compound	space group	system	method	remark	bulk modulus B_0 [GPa]
C2CaMgN4	R-3m, No. 166	-	r2SCAN meta-GGA	-	89
HfO4V	P-42_1m, No. 113	-	PET-OMat-S (machine-learned potential)	-	214
C2Li2N2OS	Pm, No. 6	-	SevenNet-l3i5+D3(BJ) (machine-learned potential)	-	22
Mg2AgAl	P63/mmc	-	EAM (force field)	-	56
Li2MgS4Ti	I-42m, No. 121	-	DFT (PBEsol)	-	41
Au8Li	I4/mmm, No. 139	keeping the Pt8Li lattice	MACE-MPA-0 (machine-learned potential)	-	280
Co2GeTi	P4_2/mmc, No. 131	-	PET-OMat-S (machine-learned potential)	-	155
AgIn6Bi	P4/mmm	-	MACE-MPA-0 (machine-learned potential)	doubtful: it relaxed to a cell whose proportions differ from the given one's by over 8%	36
Pb4SSe2Te	P4/mmm, No. 123	-	DFT-LDA	-	58
Hf2V3N5	P-6m2	-	SevenNet-l3i5 (machine-learned potential)	-	287
Cd3Cl3P	Pm, No. 6	keeping the Cd3AsCl3 lattice	HSE06 hybrid DFT	-	18
NiPu2	P-62m, No. 189	-	PET-OMat-S (machine-learned potential)	not the ground state	56
AgAl4Ni2	R-3m, No. 166	-	DFT (PBEsol)	-	102
BaGe3O4	P-62c, No. 190	keeping the BaSn3O4 lattice	MACE-MPA-0 (machine-learned potential)	-	20
CrHfN3V	P3m1, No. 156	-	DFT (PBEsol)	-	273
AuCuZn4	C2/m, No. 12	-	r2SCAN meta-GGA	-	122